| compound | space group | case | theory | remark | result |
|---|---|---|---|---|---|
| one helium atom on suspended monolayer 1H-MoS2 with a single top-side sulfur vacancy | - | - | HSE06-D3(BJ) on r2SCAN+rVV10 geometries | r2SCAN+rVV10 missed its lab check on the few such cases measured | adsorption energy (in its physisorption well on the upper side, negative if bound) -0.037 eV |
| bond-switch-generated a-SiO2 of normal density | - | one Ne atom | rev-vdW-DF2 on r2SCAN+rVV10 geometries | the same calculation in r2SCAN+rVV10 missed its lab check on average over such films; the glass is a bond-switching model; in some cells the top is approximate, as no saddle converged | barrier to permeation (highest point of the easiest path through the glass, relative to the free gas, median over 5 cells) 0.26 eV; barrier to diffusion (highest point of the easiest path through the glass, relative to the lowest site, median over 5 cells) 0.35 eV |
| a-InGaZnO (In:Ga:Zn = 2:1:1) | - | Zn atom (bonded to 4 O; 2.68 Å from the defect) at interstitial H (charge -1; as a hydroxyl; nearest metals Ga at 2.3 Å, Ga at 2.4 Å, Zn at 2.6 Å, Zn at 2.6 Å and Zn at 2.6 Å) | LAK on r2SCAN geometries | such values missed their lab check; a learned potential made the glass; it may ionize in a larger cell; metals trap two of the electrons, and in HSE06 such forms are almost never as stable as charge +1 | quadrupole coupling C_Q of ⁶⁷Zn 19.6 MHz |
| clean (110) facet of Mo | - | tricarbonyl(cycloheptatriene)molybdenum adsorbed on a full inhibitor layer of acetylacetone (enol) (bound by Hacac → C5H7O2* + ½ H2; 3.3 per nm²), surface cell area 1.54 nm², p = 10 Pa | transition-state theory on rev-vdW-DF2//r2SCAN+rVV10 | not checked against measurements; with estimated vibrations | log10 of the equilibrium fractional coverage by the intact molecule, ignoring reactions (250 °C) -9.3 |
| gas-phase reaction Zn(tBu)Cl → ZnHCl + Me2C=CH2 | - | - | transition-state theory on PBE0-D3(BJ) | not checked against measurements | log10 of the high-pressure rate constant in s⁻¹ (200 °C) -10.3; log10 of the high-pressure rate constant in s⁻¹ (300 °C) -6.0; log10 of the high-pressure rate constant in s⁻¹ (400 °C) -3.1 |
| aqueous-phase scission of the silicon–nitrogen bond in Si(CH2SiH3)(OH)2-NHSiH3 (a molecular model for SiCN) by the F⁻ ion | - | extra explicit waters: 3, etchant: 1 M, mechanism: associative | ωB97M-V/C-PCM//B3LYP-D4 | this method missed its lab check; in ωB97M-V/SMD it lies below a neighboring minimum, so is no barrier from that side | Gibbs energy of the third transition state relative to the separated reactants (Si-N breaks and H transfer, 25 °C) 56.9 kJ/mol |
| cubic Ag | Fm-3m | freestanding (100) thin film (t = 0.41 nm), 2 monolayers, 300 K, transport along [001] | PBEsol on rescaled r2SCAN geometries | not checked against measurements | ballistic conductance per width 5.40 G₀/nm; ballistic conductance per cross-sectional area 1.03 ×10¹⁵ S/m²; ratio to the bulk's ballistic conductance per area 1.19; ratio to the bulk's conductivity (at the same constant relaxation time) 1.10 |
| bare Rh(111) | - | Co atom (in C2CoNO3; bonded to N and 2 C, and to 3 Rh of the surface) of reacted Co(CO)3(NO) (split into C2CoNO3 (on Rh) and CO (on Rh)), coverage 1.01 per nm² | r2SCAN ΔSCF on r2SCAN+rVV10 geometries | not checked against measurements; other products may be lower; less sure for a transition metal in a compound | core-level Co 2p3/2 binding-energy shift (relative to Co bonded to N and 3 C in gaseous Co(CO)3(NO), after adding the adsorbate-free surface's work function) -3.58 eV; initial-state part of the Co 2p3/2 shift (relative to Co bonded to N and 3 C in gaseous Co(CO)3(NO), after adding the adsorbate-free surface's work function) -0.79 eV; final-state (screening) part of the Co 2p3/2 shift (relative to Co bonded to N and 3 C in gaseous Co(CO)3(NO), after adding the adsorbate-free surface's work function) -2.79 eV |
| hexagonal TaN | P-6m2 | WC structure, (10-10) biaxial tension, equal in-plane strains, zero out-of-plane normal stress | RPBE | - | mean in-plane true stress (at 12% biaxial strain) 49.5 GPa; mean in-plane true stress (at 14% biaxial strain) 51.0 GPa; mean in-plane true stress (at 15% biaxial strain) 51.0 GPa; mean in-plane true stress (at 16% biaxial strain) 50.5 GPa; mean in-plane true stress (at 17% biaxial strain) 49.3 GPa; mean in-plane true stress (at 18% biaxial strain) 37.1 GPa |
| clean (0001) facet of Ru | - | reaction SiMe3(NEt2) → C7H18NSi* + H* (by C-H scission; SiMe3(NEt2) = (diethylamino)trimethylsilane), 1.01 nm² of surface per supercell | r2SCAN+rVV10 | - | Bader charge of the reacting Ru atom at the transition state 0.07 e; Bader charge of the reacting C atom at the transition state -0.95 e; Bader charge of the reacting H atom at the transition state -0.02 e |
| cubic CoSi2 | Fm-3m | freestanding (100) thin film (t = 1.24 nm), 9 atomic layers, Si-terminated on both sides, ordered H adlayer of 7.1 atoms/nm² on the top surface | RPBE on rescaled r2SCAN geometries | this method missed its lab check on elements' work functions | work function (mean of the top and bottom faces) 4.65 eV |
| Y replacing Al at the 180° (21-30) DW in wurtzite-phase AlN | - | inversion domain boundary (IDB*) stepping via migration of its kinks, kink spacing 2½ cells, -2% biaxial strain normal to the polar axis, q = 0, 81 Å² of wall per defect | r2SCAN+rVV10 | not checked against measurements | barrier for the wall to step through the defect (easier direction) 0.997 eV; barrier for the wall to step through the defect (harder direction) 1.045 eV; highest overall climb for the wall to pass the defect (easier direction) 1.476 eV; highest overall climb for the wall to pass the defect (harder direction) 1.516 eV; barrier for the same area of wall without the defect 1.251 eV |
| gaseous Ta(NtBu)(NH2)⁺ | - | doublet, cation of: amido(tert-butylimido)tantalum | ωB97X-D3(BJ) | - | Hirshfeld charge on the Ta atom 0.95 e; Hirshfeld charge on the tert-butylimido ligand 0.01 e; Hirshfeld charge on the amido ligand 0.04 e; Hirshfeld spin population on the Ta atom 1.02; Hirshfeld spin population on the tert-butylimido ligand -0.02; Hirshfeld spin population on the amido ligand 0.00 |
| N-terminated rock-salt TaN(111) / C54 TiSi2(001) junction | - | stack given bottom-up, 7 surface cells matched to 3, strains of up to 0.3%, close-packed rows twisted 18° from one crystal to the next, shortest axis a, longest axis c | DFT-r2SCAN | an idealized interface | interlayer spacing (between the lower TaN and the upper TiSi2) 1.48 Å; shortest N-Si distance (between the lower TaN and the upper TiSi2) 1.75 Å; shortest N-Ti distance (between the lower TaN and the upper TiSi2) 2.01 Å; shortest Ta-Si distance (between the lower TaN and the upper TiSi2) 2.99 Å; shortest Ta-Ti distance (between the lower TaN and the upper TiSi2) 2.86 Å |
| orthorhombic TiSi2 | Fddd | Hf-on-Ti substitution, chemical potentials bounded by the elemental phases or spontaneous vacancy formation, competing compounds not considered | DFT-r2SCAN | not checked against measurements | solution energy (Ti-rich, Hf from bulk Hf) 0.37 eV; solution energy (Si-rich, Hf from bulk Hf) -1.21 eV |
| TiN (100), bare | - | reaction [C2H3O2]* + WCl5 → Cl* + [C2H3O2]WCl4* at a full inhibitor layer of acetic acid (bound by AcOH → C2H3O2* + ½ H2; 5.6 per nm²), 1.78 nm² of surface per supercell | optB88-vdW//r2SCAN+rVV10 | not checked against measurements; an unconfirmed saddle; the adsorbed precursor is ionized, so this holds only at about one per cell | activation barrier (from the adsorbed state) 0.87 eV |